H⁻ production by DEA to gas-phase SbHBr with SbBr as the neutral fragment
functional: B2GP-PLYP-D3(BJ)//ωB97X-D3(BJ)
remark: not checked against measurements
minimum energy thermochemically required for the reaction at 0 K: 1.90 eV

amorphous gallium zinc oxide with an atomic Ga:Zn ratio of 5:1, O atom (neighbours Ga at 1.80 Å (which has 3 O), Ga at 1.91 Å (5 O), Zn at 1.95 Å (5 O); 2.93 Å from the defect) at an O vacancy holding one H (charge 0; as H on metal; the missing O was bonded to 3 Ga; nearest metals Ga at 1.9 Å, Ga at 1.9 Å, Ga at 2.0 Å, Ga at 3.6 Å and Zn at 3.7 Å)
functional: HSE06 on r2SCAN geometries
remark: not checked against measurements; a learned potential made the glass; this form is never the stable one in HSE06
¹⁷O a_iso: -45.7 MHz
smallest-magnitude principal value of the ¹⁷O hyperfine tensor: -35.2 MHz
intermediate-magnitude principal value of the ¹⁷O hyperfine tensor: -35.8 MHz
oxygen-17 principal hyperfine parameter A of largest magnitude: -66.1 MHz

hydroxylated α-cristobalite SiO2(101) (single silanols, 4.9 OH/nm²), N atom (in C9H27N3Sn; bonded to 2 C and Sn) of reacted Sn(iPr)(NMe2)3 (turned into C9H27N3Sn (with H2 from the slab, on O)), coverage 0.61 per nm²
functional: r2SCAN ΔSCF on r2SCAN+rVV10 geometries
remark: not checked against measurements; other products may be lower
core-level N 1s binding-energy shift (relative to N bonded to 2 C and Sn in gaseous Sn(iPr)(NMe2)3): 0.82 eV
initial-state part of the N 1s shift (relative to N bonded to 2 C and Sn in gaseous Sn(iPr)(NMe2)3): 1.38 eV
final-state (screening) part of the N 1s shift (relative to N bonded to 2 C and Sn in gaseous Sn(iPr)(NMe2)3): -0.56 eV

non-crystalline In–Ga–Zn oxide with [In]:[Ga]:[Zn] = 1:1:4, O atom (bonded to 4 Zn; 3.19 Å from the defect) at an O vacancy (charge 0; the missing O was bonded to 4 Zn; nearest metals Zn at 1.5 Å, Zn at 1.8 Å, Zn at 1.9 Å, Zn at 2.8 Å and Zn at 3.3 Å)
functional: LAK on r2SCAN geometries
remark: such values missed their lab check; a learned potential made the glass
oxygen-17 quadrupolar coupling C_Q: 3.53 MHz

GaN:Ge (P63mc, [Ge] = 1.2×10²¹ cm⁻³, 2.78% of N sites), periodic array of neutral dopants, at the undoped r2SCAN lattice, no spin-orbit coupling
functional: TASK on r2SCAN geometries
remark: not checked against measurements
magnetic moment per dopant atom: 1 μ_B
μ(Ge): 0.27 μ_B
magnetic moment on the ligands of Ge: 0.15 μ_B

an extra Zr atom in amorphous Ta4N5, relaxed from the largest voids, mean over sites
functional: DFT-r2SCAN
remark: not checked against measurements; a learned potential made the glass; the glass settled further at some sites
formation energy in the Zr-rich limit (bulk Zr reference): -1.24 eV

thermal ALD growth of Ir on the Ir(211) substrate with consecutive O2 and H2 exposures after each Ir(cod)(MeCp) dose, doses: 10 Pa for 2 s then 100 Pa for 10 s then 100 Pa for 10 s, with 5 s purges, cod: 1,5-cyclooctadiene
functional: a mean-field microkinetic model on optB88-vdW//rev-vdW-DF2 (worse than guessing on published processes)
remark: this model missed its lab check; every site acts as a step edge in the model; the precursor already loosens a ligand as it lands; the model has no sink for the precursor's carbon, so any that stays limits growth; no growth of Ir, with solid C favoured; that may be false, as this functional puts deposition too far uphill
net areal density of Ir atoms added per cycle at 100 °C: 0.00 atoms/nm²

a-InGaZnO4 model prepared by cooling at 3 K/ps, In atom (bonded to 5 O; 3.16 Å from the defect) at an O vacancy holding one H (charge +1; as H on metal; the missing O was bonded to 1 In and 2 Ga; nearest metals Ga at 1.5 Å, Ga at 2.0 Å, In at 2.5 Å, In at 3.2 Å and Ga at 3.6 Å)
functional: HSE06 on r2SCAN geometries
remark: such values missed their lab check, which had only other elements; a learned potential made the glass; includes a lasting rearrangement of the glass
QCC C_Q for In-115: -155 MHz

W2N (I4_1/amd, no. 141), randomly distributed N vacancies, 12.0 per 100 lattice sites, or 36% of the N sites
functional: DFT-PBEsol
atomic RMSD from ideal lattice sites: 0.11 Å
largest principal strain against the perfect crystal at equal volume (in any cell, uncertain by up to 2 points): 1.3 %

one Pt atom on a free-standing octahedral (1T) PtSe2 monolayer missing one Se atom from the upper face and a nearest Se atom from the lower face, at the transition state for passing through
functional: r2SCAN+rVV10
vertical distance from the sheet midplane: 0.90 Å
Pt Bader charge: -0.14 e
nearest-neighbor Pt-Pt distance: 2.45 Å
minimum Pt–Se distance: 2.57 Å
sheet distortion energy (E_dist): 1.03 eV

monoclinic HfO2 (P21/c), vacancy of Hf next to a vacancy of O, charge -3, spin 1/2, on the O site with 3 Hf at a mean 2.08 Å, about C1 symmetry, nucleus: Hf with 6 O at 2.04 to 2.24 Å, 3.38 Å from the atom with the most spin
functional: PBEsol on HSE06 geometries
net spin within the atom's Voronoi cell: 0.273 electrons

gas-phase bond fission of CrO(OH) yielding Cr(OH) + O
functional: B2GP-PLYP-D3(BJ)//ωB97X-D3(BJ)
remark: not checked against measurements
energy required to break the bond at T = 0 K: 5.42 eV

WCl5 adsorbed on Si-terminated tetragonal WSi2(112)
functional: r2SCAN+rVV10//rev-vdW-DF2
remark: the same calculation in rev-vdW-DF2 missed its lab check
E_ads (negative if bound): -3.20 eV
reaction energy of formation from solid tungsten, gaseous HCl and gaseous H2: -3.95 eV

Sr-site-substituted SrTiO3 in the perovskite structure (3 Ba per 4 f.u.), lowest arrangement found, (110) film at -2% biaxial strain, space group Pmm2, pseudocubic axes a ≤ b
functional: r2SCAN+rVV10
remark: this method missed its lab check; for one orientation of the dopants; the cell is polar, so this may be a frozen ferroelectric's response; r2SCAN+rVV10 missed a lab check of how strain shifts anatase's soft mode; omits the quantum motion that keeps real SrTiO3 non-polar
a-axis soft-mode frequency: 191 1/cm
soft-mode frequency along the b axis: 191 1/cm
soft TO mode frequency for E ∥ c: 114 1/cm
soft-mode dielectric strength normalised to the sum over all polar phonons (E ∥ a): 0.17
soft-mode fraction of the ionic dielectric constant along b: 0.17
ratio of the soft-mode dielectric strength to the ionic permittivity along c: 0.17

HfCl4 adsorbate on hydroxylated rutile SnO2(110) with surface densities of 4.7 nm⁻² terminal OH and 4.7 nm⁻² bridging OH, coverage 0.78 per nm², intact
functional: ωB97M-V//r2SCAN+rVV10
remark: not checked against measurements; depends on the slab's thickness
adsorption energy E_ads (negative = exothermic): -2.15 eV

corundum (Al2O3), substitutional C on the O site (C_O), charge -1, spin 1/2, about C2 symmetry, nucleus: Al with 5 O at 1.87 to 2.10 Å and 1 C at 1.96 Å, 1.96 Å from the atom with the most spin, mean of 2 alike
functional: DD-PBE0 on HSE06 geometries
²⁷Al CQ: -11.9 MHz
net spin within the atom's Voronoi cell: 0.031 electrons

Ta (Im-3m, no. 229), Cu at a substitutional site (Cu_Ta)
functional: RPBE on r2SCAN geometries
remark: not checked against measurements
Cu defect formation energy (reference: elemental bulk Cu): 0.61 eV

bare AlN(10-10), N atom (bonded to 2 C, and to Al of the surface) of intact adsorbed pyridine, coverage 1.08 per nm²
functional: PBEsol ΔSCF on r2SCAN+rVV10 geometries
remark: not checked against measurements; less sure, as electrons probably drifted into a level that the hole pulls down
core-level N 1s binding-energy shift (relative to N bonded to 2 C in gaseous pyridine): 0.77 eV

a-TiO2 slab with 4.1 surface OH per nm², bis(ethylcyclopentadienyl)ruthenium adsorbed on a full inhibitor layer of aniline (bound by aniline + OH* → C6H6N* + H2O; 2.7 per nm²), 1.46 nm² cell, gas at 10 Pa
functional: transition-state theory on HSE06-D3(BJ)//r2SCAN+rVV10
remark: not checked against measurements; one patch of a glass that a learned potential made; with estimated vibrations
log10(equilibrium coverage) of the molecularly adsorbed species at 250 °C, as a fraction of sites and with reactions neglected: -3.4

gaseous Zn(OH), name: hydroxozinc
functional: ωB97M-V//ωB97X-D3(BJ)
Zn 4s weight in the excess-electron MO of the relaxed anion: 68 %
O 2p weight in the excess-electron MO of the relaxed anion: 18 %
fraction of the excess-electron orbital not spanned by the occupied free-atom shells at the anion equilibrium geometry: 11 %
root-mean-square radius of the excess electron's orbital at the optimized anion geometry: 2.1 Å

biaxially strained Cl-covered Si(001)-(2×1), ε = −3.0%, reaction H(g) + Cl* → HCl(g) (abstraction by a radical) at a surface Si atom, 2.22 nm² cell
functional: transition-state theory on r2SCAN+rVV10
remark: this method missed its lab check on barriers
log10 of the reaction rate per free site in s⁻¹ from the gas at 1 Torr and 400 °C: 4.5
log10 of the reaction rate per free site in s⁻¹ from the gas at 1 Torr and 600 °C: 4.9
log10 of the reaction rate per free site in s⁻¹ from the gas at 1 Torr and 800 °C: 5.2
log10 of the reaction rate per free site in s⁻¹ from the gas at 1 Torr and 1000 °C: 5.3

bilayer 3R-WS2 with stacking sequence AbA-BcB from bottom to top, under a vertical pressure of 1 GPa, sites lettered from the bottom, anions in capitals
functional: optB86b-vdW
remark: not checked against measurements; sensitive to the choice of valence shells
interlayer distance between facing atomic planes: 2.953 Å

amorphous WO3 with an OH density of 4.1 nm⁻², as a model of native W oxide, reaction [C2H3O2]* + HfCl4 → Cl* + [C2H3O2]HfCl3 at a full inhibitor layer of acetic acid (bound by AcOH + OH* → C2H3O2* + H2O; 3.4 per nm²), 1.46 nm² cell
functional: r2SCAN+rVV10
remark: an unconfirmed saddle; one patch of a glass that a learned potential made
net Bader charge of the reacting W atom at the TS: 3.02 e
net Bader charge of the reacting O atom at the TS: -1.26 e
net Bader charge of the reacting Hf atom at the TS: 2.52 e
net Bader charge of the reacting Cl atom at the TS: -0.66 e

fcc Cu(111) / Ca-terminated CrB-type CaSi(010) junction, listed from the bottom up, matched at 6:2 surface cells, strained by up to 1.9%, close-packed rows parallel
functional: DFT-r2SCAN
remark: an idealized interface; a lower structure may exist
lower copper net Bader charge per unit area: -3.6 e/nm²
areal net Bader charge of the upper CaSi: 3.6 e/nm²

amorphous indium zinc oxide with an atomic In:Zn ratio of 1:1, metal atom (of those within 4 Å) whose 1s level changes most at an O vacancy (charge +2)
functional: LAK on r2SCAN geometries
remark: such values missed their lab check, which had only other elements; a learned potential made the glass; some sites aren't minima in HSE06; some sites include a lasting rearrangement of the glass
average absolute ¹¹⁵In quadrupole coupling constant C_Q over 7 sites occupied by In: 260 MHz
¹¹⁵In nuclear quadrupole coupling constant C_Q (absolute value, minimum over 7 indium sites): 174 MHz
¹¹⁵In C_Q magnitude (max. of 7 In sites): 393 MHz
¹¹⁵In NQCC (C_Q) magnitude scatter (1σ, N = 7 In sites): 77 MHz

Si-terminated PtSi(011) with one Pt atom 4.0 Å below the surface replaced by Ti, axes b < a < c
functional: RPBE on rescaled rev-vdW-DF2 geometries
remark: the same calculation in rev-vdW-DF2 missed its lab check on pure metals
substitutional energy of Ti at the Pt site (μ_Ti and μ_Pt from the pure solids): 0.36 eV

gas-phase dissociative electron attachment e⁻ + Mg(OEt)2 → Mg(OEt)⁻ + OEt
functional: r2SCAN-D4//ωB97X-D3(BJ)
remark: not checked against measurements; a structure keeps a stray imaginary mode
minimum energy thermochemically required for the reaction at 0 K: 2.62 eV

non-crystalline In–Ga–Zn oxide with [In]:[Ga]:[Zn] = 3:1:1, O atom (bonded to 2 In and 1 Zn; 3.64 Å from the defect) at interstitial H (charge -1; as H on metal; nearest metals In at 1.8 Å, Zn at 1.9 Å, Ga at 2.7 Å, In at 2.9 Å and In at 3.3 Å)
functional: HSE06 on r2SCAN geometries
remark: such values missed their lab check; a learned potential made the glass; usually not the lowest form at this charge
oxygen-17 quadrupolar coupling C_Q: 4.88 MHz

free-standing (100) slab of antipolar orthorhombic (Pbca) Hf0.5Zr0.5O2 with 3 cation layers, indexed on a 10.0 × 5.2 × 5.1 Å cell, Hf and Zr in alternate planes, bare
functional: HSE06 on r2SCAN+rVV10 geometries
remark: not checked against measurements; it may have no barrier to the lower form; only metastable; the k-mesh can miss a band edge
E_vac − E_VBM at the surface with the higher E_vac: 8.08 eV
ionisation energy on the lower-vacuum-level side: 7.85 eV
electron affinity of the surface with the higher vacuum level: 3.12 eV
electron affinity relative to the lower of the film's two vacuum levels: 2.89 eV
computed VBM–CBM gap (counting any surface states): 4.96 eV

amorphous In-Zn oxide (In:Zn = 1:5), O atom (bonded to 1 In and 4 Zn; 3.87 Å from the defect) at an O vacancy holding one H (charge +1; as H on metal; the missing O was bonded to 3 In; nearest metals In at 2.1 Å, In at 2.2 Å, In at 2.9 Å, In at 3.5 Å and Zn at 3.6 Å)
functional: DFT-r2SCAN
remark: such values missed their lab check; a learned potential made the glass
oxygen-17 quadrupolar coupling C_Q: -2.52 MHz
EFG asymmetry parameter η: 0.73

2H-MoSe2 (P6_3/mmc, no. 194), substitutional B on the Se site (B_Se)
functional: DFT-HSE06
q_max (stable charge states): 0.00 e
lowest thermodynamically stable charge state: -1 e

diamond-cubic Ge, vacancy–H complex (V_Ge–H_i), net spin 0 μB at charge -1 and 1 μB at charge -2
functional: DFT-HSE06
remark: the spin is unsure; such values missed their lab check
full width at half maximum of the emission band at 0 K for electron capture at charge -1: 0.07 eV
luminescence band width at 0 K for capture of a hole by the defect with charge -2: 0.04 eV